DFT (PBEsol) run on Mn2IrB2 (space group Cmmm) finished: atomic volume = 9 A^3/atom
r2SCAN meta-GGA run on ScRuRhGa (space group F-43m) finished: atomic volume = 15 A^3/atom
r2SCAN meta-GGA run on AuInTe4 (space group C2/m), under biaxial strain of +3% in the (001) plane, other dimensions fixed finished: density of states within about 0.2 eV of the Fermi energy = 0.214 states/eV per atom, ΔE vs. the undeformed cell = 8.358 meV/atom, average of the two in-plane principal stresses (tension taken as positive) = 1.603 GPa
HSE06 hybrid DFT run on NaLaAuBi (space group F-43m) finished: calculated band gap = 0.3 eV